DFT (PBE) run on tetragonal MnCo2 intermetallic (I4/mmm) finished: density = 8.62 g cm⁻³, ΔE vs. competing phases = 83 meV per atom, crystal binding energy relative to isolated atoms = 4.62 eV atom⁻¹, electronic DOS g(E_F) = 1.17 per eV per atom
r2SCAN meta-GGA run on BaSrIrH5 (P4/nmm) finished: density = 5.77 g cm⁻³, ΔE vs. competing phases = 11 meV per atom, crystal binding energy relative to isolated atoms = 3.51 eV atom⁻¹
r2SCAN meta-GGA run on orthorhombic LaRuSn intermetallic (Pnma) finished: density = 8.28 g cm⁻³, ΔE vs. competing phases = 13 meV per atom, crystal binding energy relative to isolated atoms = 5.11 eV atom⁻¹, electronic DOS g(E_F) = 0.49 per eV per atom
DFT (PBE) run on monoclinic iridium lead bismuth bromide IrPbBi3Br2 (C2/m) finished: density = 7.72 g cm⁻³, ΔE vs. competing phases = 52 meV per atom, crystal binding energy relative to isolated atoms = 3.31 eV atom⁻¹
r2SCAN meta-GGA run on Sr2RhO4 (Cmce) finished: density = 5.93 g cm⁻³, ΔE vs. competing phases = -18 meV per atom, crystal binding energy relative to isolated atoms = 5.13 eV atom⁻¹, electronic DOS g(E_F) = 0.37 per eV per atom
DFT (PBE) run on triclinic lead nickel fluoride PbNiF8 (P-1), spin polarization neglected finished: density = 4.57 g cm⁻³, crystal binding energy relative to isolated atoms = 3.28 eV atom⁻¹
r2SCAN meta-GGA run on V3BC (P21/m) finished: density = 5.77 g cm⁻³, ΔE vs. competing phases = 32 meV per atom, crystal binding energy relative to isolated atoms = 6.24 eV atom⁻¹, electronic DOS g(E_F) = 0.32 per eV per atom
rev-vdW-DF2 run on hexagonal Ge2Sb2Te5 (P-3m1) finished: density = 6.17 g cm⁻³, electronic DOS g(E_F) = 0.02 per eV per atom [experiment: density 6.35 g/cm³ (trigonal, single crystal, X-ray density)]
r2SCAN meta-GGA run on tetragonal strontium aluminum germanide SrAl2Ge2 (I4/mmm) finished: density = 4.26 g cm⁻³, ΔE vs. competing phases = 78 meV per atom, crystal binding energy relative to isolated atoms = 3.76 eV atom⁻¹, electronic DOS g(E_F) = 0.12 per eV per atom
r2SCAN meta-GGA run on orthorhombic MgGeN2 (Pna21) finished: density = 4.42 g cm⁻³, ΔE vs. competing phases = -255 meV per atom, crystal binding energy relative to isolated atoms = 4.53 eV atom⁻¹ [experiment: density 4.41 g/cm³ (X-ray density, X-ray powder diffraction)]
r2SCAN meta-GGA run on Be3CH2 (P-62m) finished: density = 1.60 g cm⁻³, ΔE vs. competing phases = 250 meV per atom, crystal binding energy relative to isolated atoms = 3.89 eV atom⁻¹
DFT (PBE) run on rhombohedral thallium bismuth fluoride TlBiF6 (R-3) finished: density = 5.75 g cm⁻³, ΔE vs. competing phases = 157 meV per atom, crystal binding energy relative to isolated atoms = 3.37 eV atom⁻¹
DFT (PBEsol) run on tetragonal titanium manganese hydride TiMnH4 (I41/amd) finished: density = 4.80 g cm⁻³, electronic DOS g(E_F) = 0.41 per eV per atom
DFT (PBE) run on orthorhombic nickel iron chromium oxide NiFeCrO4 (Imma) finished: density = 5.33 g cm⁻³, ΔE vs. competing phases = -16 meV per atom, crystal binding energy relative to isolated atoms = 5.17 eV atom⁻¹
r2SCAN meta-GGA run on famatinite-type Cu3AsSe4 finished: density = 5.64 g cm⁻³, ΔE vs. competing phases = -17 meV per atom, crystal binding energy relative to isolated atoms = 3.28 eV atom⁻¹, electronic DOS g(E_F) = 0.23 per eV per atom [experiment: density 5.61 g/cm³]
DFT (PBE) run on orthorhombic MoO2Cl2 (Pnma) finished: density = 2.70 g cm⁻³, ΔE vs. competing phases = -43 meV per atom, crystal binding energy relative to isolated atoms = 4.59 eV atom⁻¹ [experiment: MoO2Cl2 (phase not stated): density 3.31 g/cm³ (290 K)]
r2SCAN meta-GGA run on tetragonal barium lutetium zinc oxide BaLu2ZnO5 (I4/mcm) finished: density = 8.94 g cm⁻³, ΔE vs. competing phases = 55 meV per atom, crystal binding energy relative to isolated atoms = 6.03 eV atom⁻¹
r2SCAN meta-GGA run on monoclinic nickel tin sulfide NiSn3S6 (C2/m) finished: density = 4.45 g cm⁻³, ΔE vs. competing phases = 49 meV per atom, crystal binding energy relative to isolated atoms = 3.66 eV atom⁻¹
r2SCAN meta-GGA run on TlFeSe2 (F222) finished: density = 6.52 g cm⁻³, ΔE vs. competing phases = 28 meV per atom, crystal binding energy relative to isolated atoms = 3.41 eV atom⁻¹
r2SCAN+rVV10 run on tetragonal K2HgPb4 intermetallic (I-42m) finished: density = 6.86 g cm⁻³, ΔE vs. competing phases = 149 meV per atom, crystal binding energy relative to isolated atoms = 2.23 eV atom⁻¹
r2SCAN+rVV10 run on tetragonal NaMn2AsTe (P4mm) finished: density = 4.29 g cm⁻³, crystal binding energy relative to isolated atoms = 3.34 eV atom⁻¹
r2SCAN+U run on KMn2GaO6 (Cmcm) finished: density = 3.76 g cm⁻³, ΔE vs. competing phases = -44 meV per atom
DFT (PBE) run on orthorhombic yttrium titanium germanide YTi2Ge (Cmcm) finished: density = 5.26 g cm⁻³, ΔE vs. competing phases = -13 meV per atom, crystal binding energy relative to isolated atoms = 5.17 eV atom⁻¹, electronic DOS g(E_F) = 0.70 per eV per atom
r2SCAN+U run on monoclinic CoAsO4 (P21/c), spin polarization neglected finished: density = 6.12 g cm⁻³